Computed values

cristobalite-like GeSe₂ (space group I4̄2d, no. 122), point defect Wᵢ
functional: DD-RSH-CAM
nearest-neighbour W–Se distance, charge state -4: 2.44 Å